transition-state theory on RPBE with PBEsol's prefactor gives a single Mo adatom at an A step (with a square microfacet) of Rh(111) (remark: the same calculation in r2SCAN+rVV10 missed its lab check on barriers; the adatom is metastable, as it's lower once it enters or rearranges the surface) a step-down hop rate per path at 25 °C of 3.2e-06 s⁻¹, a step-down hop rate per path at 100 °C of 0.014 s⁻¹, a step-down hop rate per path at 250 °C of 190 s⁻¹ and a step-down hop rate per path at 400 °C of 37000 s⁻¹.